Computed values

Calculations on interstitial H near the interface of monoclinic HfO2(001) on amorphous SiO2 (2.3 Å into the monoclinic HfO2 from interface 2, bonded to 1 O at charge +1, bonded to 2 Hf at charge -1) with HSE06 (remark: one site in one model; a metastable level; its depth differs with its charge; this method missed its lab check) yield a Fermi level above the monoclinic HfO2 VBM at which charge states 0 and -1 have equal formation energy of 2.24 eV, a thermodynamic transition level (0/-1) below the monoclinic HfO2 CBM of 3.44 eV, a (0/-1) charge transition level above the a-SiO2 VBM of 2.85 eV and an E_C − E_t (0/-1, a-SiO2) of 4.62 eV.